Simulation summary

[r2SCAN] RaSiO₃ (space group #194), temperature: 300: largest eigenvalue of κ_lat (r2SCAN, phonon BTE, T = 300 K) = 46.36 W m-1 K-1, r2SCAN-BTE orientationally averaged lattice thermal conductivity at 300 K in the isotopically pure limit = 18.51 W m-1 K-1, 4-phonon to total scattering rate ratio for heat-carrying modes (phonon BTE, r2SCAN, 300 K) = 13.0 %, cutoff MFP giving half of the total lattice thermal conductivity at 300 K by the BTE with the r2SCAN meta-GGA = 35.8 nm, BTE-calculated LTC along the a axis at 300 K using r2SCAN = 4.26 W m-1 K-1, component of the lattice thermal conductivity tensor along b at 300 K (DFT-r2SCAN, BTE) = 4.26 W m-1 K-1
[r2SCAN] WZnN₂ (space group #156), temperature: 300 (remark: without scattering by electrons): largest eigenvalue of κ_lat (r2SCAN, phonon BTE, T = 300 K) = 25.44 W m-1 K-1, r2SCAN-BTE orientationally averaged lattice thermal conductivity at 300 K in the isotopically pure limit = 21.12 W m-1 K-1, BTE-calculated LTC along the a axis at 300 K using r2SCAN = 25.44 W m-1 K-1, component of the lattice thermal conductivity tensor along b at 300 K (DFT-r2SCAN, BTE) = 25.44 W m-1 K-1, lattice thermal conductivity κ_L in the c direction at 300 K from the phonon BTE with the r2SCAN functional = 9.77 W m-1 K-1